| compound | symmetry | method | remark | mixing energy relative to CdSiBi2 and ZnSiBi2 in the I-42d structure [meV per atom] |
|---|---|---|---|---|
| ZnCdSi2Bi4 | I-4 | PW91 | doubtful: it includes the strain energy of another functional's geometry | 5.336 |